Computed values

| Formula | Symmetry | System | Method | Remark | Surface energy γ [J m⁻²] | experiment |
|---|---|---|---|---|---|---|
| KNa3InGa3BiSb15(10-3) surface | Pm | - | r²SCAN+rVV10 | may be polar | 0.54 | - |
| Na2LiTaNb2O6 | R3m | (11-20) surface | r2SCAN | - | 2.12 | - |
| Ba2Pd | I41/amd | (101) surface | r2SCAN | - | 0.38 | - |
| Ba3Ti2O7(100) surface | Fmm2 | - | r2SCAN | - | 0.42 | - |
| MgZn4InGaO8(01-12) surface | R3m | - | r2SCAN | - | 1.37 | - |
| GaSn7(111) surface | P-43m | - | r2SCAN | - | 0.66 | - |
| ScSi(010) surface | Pnma | - | r2SCAN | - | 1.42 | - |
| MgZr2N3(001) surface | I4/mmm | - | r2SCAN | - | 1.15 | - |
| CoNiBe2(310) surface | P4/mmm | NM calculation | r2SCAN | - | 3.21 | - |
| ordered Ge0.125Si0.875C(001) surface | P-4m2 | - | r2SCAN | may be polar | 3.24 | - |
| AgSi2As3(010) surface | Cmc21 | - | r2SCAN | - | 0.50 | - |
| MgW2O6 | P42/mnm | (101) surface | r2SCAN | - | 1.22 | - |
| Sc3MnCo4Ru4Al4 | P-43m | (111) surface | r2SCAN | - | 2.00 | - |
| Ba4PdAs2(110) surface | Cc | - | r²SCAN+rVV10 | may be polar | 0.77 | - |
| karrooite (MgTi2O5) | Cmcm | (100) slab | r²SCAN+rVV10 | - | 1.16 | - |
| TiO2(10-12) surface | P-31m | - | r2SCAN | - | 0.75 | TiO2 (rutile, P42/mnm): mean surface energy = 2.2 J/m² (anhydrous surface) |